[ωB97X-D3(BJ)] an intermediate of the gas-phase oxidative addition Rh(acac) + H2 → RhH2(acac), triplet, with both the old and the new bonds; acac: acetylacetonate: Σq_Hirshfeld (atoms of reactant 1) = -0.01 e, net spin population on the first reactant fragment = 1.95
[ωB97X-D3(BJ)] pre-reactive complex for the oxidative addition reaction Ru(C6H6) + CH3CH2I → Ru(C2H5)(C6H6)I in the gas phase, in the S = 1 spin state: Σq_Hirshfeld (atoms of reactant 1) = -0.12 e, net spin population on the first reactant fragment = 1.84